Q: What does DFT-HSE06 give for rutile ZnF2 (P42/mnm)?
A: The calculated lowest direct band-gap energy E_dir is 5.957 eV.
As measured, it has a band gap of 7.0 eV.

Q: What does DFT-PBEsol give for AgSbSe2 (silver antimony selenide) (P3m1)?
A: The unit-cell edge length a is 4.675 angstrom, the cell length c is 6.095 angstrom, the mass density is 5.580 g/cm³, the avg. NN distance rNN is 2.595 angstrom, the minimum first-shell distance around Ag is 2.642 angstrom and the longest Ag bond length in the first coordination shell is 2.737 angstrom.
In experiments on AgSbSe2 (Fm-3m), the density is 6.69 g/cm³.